We ran r²SCAN+rVV10 on the Mg-Sc-Ru compound Mg3Sc2Ru (space group P4/mmm, #123) and found that its average DOS within approximately ±0.4 eV of the Fermi level is 0.417 states/eV per atom.
When Sc2SiGeO7 (space group Imma) is calculated with r²SCAN0, the median energy of optical excitations is 12.23 eV.
We ran r2SCAN meta-GGA on Sc5SiTe5 (space group C2/m, #12) and found that its average distance from Sc to its 6 nearest neighbors is 2.899 Å.
We ran AK13 on ordered RbAlSe0.5S1.5 (space group Pm, #6) and found that its computed bandgap energy is 5.43 eV.
When LaRh2Si2 (lanthanum rhodium silicide) (space group Fmmm, #69) is calculated with HSE06 hybrid DFT, the average DOS within approximately ±0.4 eV of the Fermi level is 0.343 states/eV per atom.
When tantalum on the hafnium site in ordered Hf0.5Zr1.5C (space group P-3m1, #164) (doped with 25% tantalum) is calculated with vdW-DF-cx, the average DOS within approximately ±0.4 eV of the Fermi level is 0.813 states/eV per atom.
We ran TASK on Zn substituting for Li (site 1 of 2) in Li2BeSiTe4 (space group I-4) (1 in 8) and found that its computed max. energy gap near E_F is 2.208 eV and its computed highest occupied to lowest unoccupied eigenvalue gap is 0.000 eV.
When Rh4Zn3Sb (rhodium zinc antimonide) (space group I4/mmm, #139) is calculated with MS1, the average DOS within approximately ±0.4 eV of the Fermi level is 0.256 states/eV per atom.